First-principles data

lead fluoride [Fm-3m], under 2.5 GPa
functional: GGA-PBEsol
electron effective mass: 0.68 m_e